TiCrSe2 (P-3m1), (11-20) face, 7.1 Å slab
functional: DFT (PBEsol)
net magnetic moment: 1.0 μB/atom

Fe2PtPd (Pmmm)
functional: DFT-LDA
net magnetic moment: 1.6 μB/atom

L10 NiMn, (110) face, 8.2 Å slab
functional: DFT (PBE)
net magnetic moment: 2.2 μB/atom

PdNi5 (C2/m)
functional: DFT (PBE)
net magnetic moment: 0.6 μB/atom

TiCo (Pm-3m), (110) surface, 12.5 Å film
functional: DFT (PBEsol)
net magnetic moment: 0.2 μB/atom

Ta2MoCo (Fm-3m), (110) face, 6.7 Å slab
functional: rev-vdW-DF2
net magnetic moment: 0.1 μB/atom

FePd2Co3Ni3 (P31m)
functional: optB88-vdW
net magnetic moment: 1.1 μB/atom

VSnSe4 (C2/m), two-dimensional crystal, 2 ML
functional: DFT-LDA
net magnetic moment: 0.0 μB/atom

GdYN2 (P4/mmm), (110) surface, 7.3 Å film
functional: DFT (PBEsol)
net magnetic moment: 1.7 μB/atom

NbMnGe4 (C2/m), (100) face, 4.2 Å slab
functional: DFT (PBE)
net magnetic moment: 0.5 μB/atom

L10 NiPt (P4/mmm), (110) face, 5.8 Å slab
functional: DFT (PBE)
remark: doubtful
net magnetic moment: 0.6 μB/atom

MnZnOTe (P3m1), (11-20) surface, 7.8 Å film
functional: LDA+U
net magnetic moment: 1.2 μB/atom

TiCrN2 (P4/mmm), (110) face, 6.2 Å slab
functional: r2SCAN meta-GGA
net magnetic moment: 0.7 μB/atom

dhcp cobalt metal
functional: DFT-LDA
net magnetic moment: 1.5 μB/atom
measured: Co (fcc, Fm-3m): saturation moment per atom = 1.74 μB (saturation magnetization)

α-Sr2VO4 (I4/mmm)
functional: r2SCAN meta-GGA
net magnetic moment: 0.1 μB/atom

α′-CoFe, (110) face, 5.9 Å slab
functional: DFT (PBEsol)
net magnetic moment: 2.3 μB/atom